First-principles data

When the neutral point defect Siᵢ in monoclinic ordered Ge₂.₇₅Si₀.₂₅C in Pm (48-atom cell, from the pure elements) is calculated with rMS-RPBEl (remark: doubtful: it includes the strain energy of another functional's geometry), the energy of formation is 2.9 eV.

When the neutral point defect I_Cl in triclinic NbSe₂ICl in P1̄ (30-atom cell, from the pure elements) is calculated with SevenNet-l3i5+D3(BJ) (machine-learned potential), the energy of formation is 0.8 eV.

We ran r2SCAN on the neutral point defect Inᵢ in monoclinic InCrGaF₆ in C2 (27-atom cell, from the pure elements) and found that its energy of formation is 0.9 eV.

We ran PBEsol on the neutral point defect Vac_In (site 2 of 5) in orthorhombic In₅GaP₅Sb in Pmm2 (24-atom cell, from the pure elements) and found that its energy of formation is 2.1 eV.